DFT results

[r2SCAN+rVV10] GeSe [P6_3mc, hexagonal] (remark: doubtful: it includes the strain energy of another functional's geometry): E_f = 0.00 eV per atom; vs measured: GeSe (Pnma): formation enthalpy -50.3 kJ/mol, or -0.26066 eV/atom (298.15 K)
[PW91] HfTi2SiO8 [P2/m, monoclinic] (remark: doubtful: it includes the strain energy of another functional's geometry): E_f = -2.97 eV per atom